DFT results

monoclinic Ba5Sb8S17 (space group #15) by r2SCAN+rVV10 -> VBM-referenced center of mass of the occupied S 3p partial DOS -2.11 eV
BaIn2SnBr6 (space group R3) by r2SCAN+rVV10 -> VBM-referenced center of mass of the occupied Sn 5s partial DOS -5.24 eV, Sn 5p PDOS per atom integrated over occupied states 1.4, Br 4p PDOS per atom integrated over occupied states 5.5, VBM-referenced center of mass of the occupied Br 4p partial DOS -2.27 eV
monoclinic BeSiAsP (space group #9) by DFT (r2SCAN) -> VBM-referenced center of mass of the occupied P 3p partial DOS -3.47 eV
RbSb3Se5 (space group P21/c) by r2SCAN+rVV10 -> VBM-referenced center of mass of the occupied Se 4p partial DOS -2.26 eV
trigonal NpSrKCl6 (space group #163) by r2SCAN+U -> VBM-referenced center of mass of the occupied Cl 3p partial DOS -3.00 eV
tetragonal SnMnTl2Te4 (space group #121) by r2SCAN+rVV10 -> VBM-referenced center of mass of the occupied Sn 5s partial DOS -7.99 eV, Sn 5p PDOS per atom integrated over occupied states 2.3, Te 5s PDOS per atom integrated over occupied states 1.8, VBM-referenced center of mass of the occupied Te 5s partial DOS -10.79 eV, Te 5p PDOS per atom integrated over occupied states 4.4, VBM-referenced center of mass of the occupied Te 5p partial DOS -2.14 eV
monoclinic AcK3As2S8 (space group #15) by r2SCAN+rVV10 -> VBM-referenced center of mass of the occupied As 4s partial DOS -12.76 eV, As 4p PDOS per atom integrated over occupied states 2.7, S 3p PDOS per atom integrated over occupied states 4.7, VBM-referenced center of mass of the occupied S 3p partial DOS -1.75 eV
Hg3Tl2S2 (space group Cmmm) by r2SCAN+rVV10 -> VBM-referenced center of mass of the occupied S 3p partial DOS -2.68 eV